First-principles data

PBEsol+DMFT predicts that FeCo4Pd2Pt3 in Pmm2 has a largest lasting moment of a d shell in the paramagnet of 2.706 μB and a largest instantaneous moment of a d shell of 2.893 μB. PBEsol+DMFT predicts that Lu3Ru2Al intermetallic in P4/mmm ((001) biaxial strain, ε_∥ = -3.6%, ε_⊥ = 0) has a calculated band gap of 0.00 eV. rVV10 predicts that RuF2I2 in Cmmm (remark: not the ground state) has a density of 6.096 g/cm³, a mean distance to the nearest neighbour of 2.261 Å, a lattice constant a of 7.130 Å, a lattice constant b of 7.521 Å, a lattice constant c of 3.992 Å and a mean distance from the I site to its 2 nearest neighbours of 2.708 Å. HSE06+D3 gives scandium niobium fluoride (ScNbF8) in Amm2 a volume of 12.1 Å³/atom.